Simulation summary

With SevenNet-0 (machine-learned potential), we obtain for In3GaP3As (R3m) a formation energy per atom of -0.24 eV/atom. With rev-vdW-DF2, we obtain for GeS$_2$ (germanium disulfide) (Ibam, No. 72) a calculated minimum vertical band gap of 1.752 eV. Calculations on MoN$_2$Ta (Cmc2$_1$, No. 36) (at the lattice parameters of TaNbN$_2$) with WC yield a calculated bandgap energy of 0.00 eV. With HSE06, we obtain for LiLuNiSn (F$\bar{4}$3m, No. 216) (ε$_{biax}$ = +2% in the (001) plane) a V/N of 17.1 Å^3/atom. With PBEsol, we obtain for Al$_2$As$_3$Ga (C222$_1$, No. 20) a bulk modulus B$_0$ of 71 GPa. Calculations on LiNbO3-type zinc metatitanate ((0001)-plane biaxial strain: +3%, cell clamped out of plane) with HSE06 yield a calculated minimum vertical band gap of 4.709 eV. Experimentally, unstrained ZnTiO3 (R-3) has a band gap of 3.1 eV. Calculations on MgSc2ZrN4 (I-42m) with HSE06 yield a formation energy per atom of -1.52 eV/atom. With PET-MAD-S 1.6 (machine-learned potential), we obtain for Mo$_3$W$_5$ (P$\bar{4}$m2, No. 115) a bulk modulus B$_0$ of 228 GPa.